{"formula": "LaIrRhAs2", "sg": "P4/nmm", "xc": "MACE-MPA-0 (machine-learned potential)", "formation energy [eV per atom]": -0.91}
{"formula": "HfZrTiSe6", "sg": "Cm", "xc": "HSE06+D3", "mass per unit volume [g cm⁻³]": 5.932, "mean nearest-neighbour distance [Å]": 2.603, "lattice parameter a [Å]": 14.07, "b [Å]": 3.688, "c lattice constant [Å]": 8.956, "β (conventional cell) [°]": 107.6}